Calculated properties

PBEsol predicts that Co₂NiSi₆ [I4/mmm] has a lowest q = 0 optical phonon frequency ν_opt (minus sign if imaginary) of 154.1 1/cm. PET-MAD-S 1.6 (machine-learned potential) predicts that YScGa₂N₄ [R3̄m] has a lowest q = 0 optical phonon frequency ν_opt (minus sign if imaginary) of -119.0 1/cm. EAM (force field) predicts that Co₂CuAl₂ [R3m] has a lowest q = 0 optical phonon frequency ν_opt (minus sign if imaginary) of 73.32 1/cm. LDA predicts that ordered Hg₀.₅Zn₀.₅Te [P3m1] (lattice fixed to that of CdZnTe₂) has a lowest q = 0 optical phonon frequency ν_opt (minus sign if imaginary) of 26.10 1/cm. SevenNet-l3i5+D3(BJ) (machine-learned potential) predicts that Cd₃MgSe₂Te₂ [P3m1] has a lowest q = 0 optical phonon frequency ν_opt (minus sign if imaginary) of 22.78 1/cm. PET-OMat-S (machine-learned potential) predicts that wurtzite CuCl [P63mc] (-3% biaxial strain in the (0001) plane) has a lowest q = 0 optical phonon frequency ν_opt (minus sign if imaginary) of 30.42 1/cm. MACE-MPA-0 (machine-learned potential) predicts that ReCrO₄ [Immm] has a lowest q = 0 optical phonon frequency ν_opt (minus sign if imaginary) of 121.5 1/cm. SevenNet-l3i5 (machine-learned potential) gives a free-standing 2D crystal of WSe₂ (biaxial in-plane strain ε = +0.5%) a lowest q = 0 optical phonon frequency ν_opt (minus sign if imaginary) of 127.8 1/cm. PBEsol gives wurtzite Si₀.₅Ge₀.₅ (+3% biaxial strain parallel to (0001), zero out-of-plane strain) a lowest q = 0 optical phonon frequency ν_opt (minus sign if imaginary) of 66.76 1/cm. PET-OMAD-S (machine-learned potential) predicts that a sheet of Ga2SeTe2 (on the lattice of Sb2SeTe2) has a lowest q = 0 optical phonon frequency ν_opt (minus sign if imaginary) of -108.7 1/cm. SevenNet-l3i5+D3(BJ) (machine-learned potential) predicts that Ge₂CO₂ [I4̄m2] ((001)-plane biaxial strain: +1%) (remark: doubtful: it relaxed to a cell whose proportions differ from the given one's by over 8%) has a lowest q = 0 optical phonon frequency ν_opt (minus sign if imaginary) of 145.3 1/cm. Stillinger-Weber (force field) predicts that a free-standing 2D crystal of WMoS₂Se₂ (uniaxial Δa/a0 = +3.2%, with a the shortest lattice vector) has a lowest q = 0 optical phonon frequency ν_opt (minus sign if imaginary) of 127.1 1/cm. PBE predicts that Al4PAs2Sb [Cm] (on the lattice of Ga4PAs2Sb) has a lowest q = 0 optical phonon frequency ν_opt (minus sign if imaginary) of 64.01 1/cm. PBEsol predicts that CrAl3 [Pm-3m] (on the lattice of CrIr3) has a lowest q = 0 optical phonon frequency ν_opt (minus sign if imaginary) of 258.9 1/cm. PBEsol gives BiScO₃ [R3m] (under an applied pressure of 5 GPa) a lowest q = 0 optical phonon frequency ν_opt (minus sign if imaginary) of 110.1 1/cm, an average high-frequency dielectric constant of 5.634, a polarization-averaged long-wavelength refractive index of 2.374 and a linear birefringence (e-ray index minus o-ray index) of -0.093. MACE-MPA-0 (machine-learned potential) gives GdGaO3 [R3c] a lowest q = 0 optical phonon frequency ν_opt (minus sign if imaginary) of 103.8 1/cm. MACE-MPA-0 (machine-learned potential) predicts that Ga2AlAs3 [P3m1] (-1% uniaxial strain along [11-20]) has a lowest q = 0 optical phonon frequency ν_opt (minus sign if imaginary) of 54.71 1/cm. SevenNet-l3i5 (machine-learned potential) gives ZrO2 [P42/nmc] (+3.6% biaxial strain in the (001) plane, other dimensions held) a lowest q = 0 optical phonon frequency ν_opt (minus sign if imaginary) of -84.25 1/cm. PBEsol predicts that ThRu₂Sn₂ [I4/mmm] has a lowest q = 0 optical phonon frequency ν_opt (minus sign if imaginary) of 36.88 1/cm. PBEsol+D3 predicts that Ca₃PbF₈ [Pm3̄m] has a lowest q = 0 optical phonon frequency ν_opt (minus sign if imaginary) of 112.7 1/cm. MACE-MPA-0 (machine-learned potential) predicts that Cd4SSeTe2 [Pm] has a lowest q = 0 optical phonon frequency ν_opt (minus sign if imaginary) of 34.69 1/cm. EAM (force field) predicts that hcp Mg [P6₃/mmc] ((112̄0)-plane biaxial strain: -0.8%) has a lowest q = 0 optical phonon frequency ν_opt (minus sign if imaginary) of 126.8 1/cm. PBE+D3(BJ) gives TiS₂ [P3̄m1] a lowest q = 0 optical phonon frequency ν_opt (minus sign if imaginary) of 165.2 1/cm. PBE predicts that a free-standing 2D crystal of HfSeO (biaxial in-plane strain ε = +2%) has a lowest q = 0 optical phonon frequency ν_opt (minus sign if imaginary) of 118.7 1/cm. PBEsol predicts that cinnabar CdTe (lattice fixed to that of HgTe) has a lowest q = 0 optical phonon frequency ν_opt (minus sign if imaginary) of 17.09 1/cm. MACE-MPA-0 (machine-learned potential) gives Co₂Ni [P4/nmm] a lowest q = 0 optical phonon frequency ν_opt (minus sign if imaginary) of 108.1 1/cm. PBEsol predicts that K₂TaNbO₆ [Amm2] ((001)-plane biaxial strain: -0.75%) has a lowest q = 0 optical phonon frequency ν_opt (minus sign if imaginary) of -51.94 1/cm, an average high-frequency dielectric constant of 5.572 and a polarization-averaged long-wavelength refractive index of 2.360. Measurements on KTa0.5Nb0.5O3 (alloy) find a refractive index of 2.275 (film, at 488 nm). Stillinger-Weber (force field) gives CdHg₂Zn₂Te₅ [Imm2] (under uniaxial strain of +2.25% in the [100] direction) a lowest q = 0 optical phonon frequency ν_opt (minus sign if imaginary) of 32.94 1/cm. SevenNet-l3i5 (machine-learned potential) gives Mg2CdPAs [P3m1] a lowest q = 0 optical phonon frequency ν_opt (minus sign if imaginary) of 85.13 1/cm. PBEsol predicts that ordered Zr₀.₅Ti₀.₅O₂ [F4̄3m] has a lowest q = 0 optical phonon frequency ν_opt (minus sign if imaginary) of 35.66 1/cm, an average high-frequency dielectric constant of 2.809, a polarization-averaged long-wavelength refractive index of 1.676 and a linear birefringence (e-ray index minus o-ray index) of 0.000. Experiment gives Zr0.5Ti0.5O2 (Pbcn) a refractive index of 2.2 (film, at 500 nm). PBE gives tetragonal WSi2 [I4/mmm] (-1.5% biaxial strain in the (001) plane) a lowest q = 0 optical phonon frequency ν_opt (minus sign if imaginary) of 270.1 1/cm. Stillinger-Weber (force field) predicts that ordered ZnSe₀.₅Te₀.₅ [R3m] has a lowest q = 0 optical phonon frequency ν_opt (minus sign if imaginary) of 76.19 1/cm.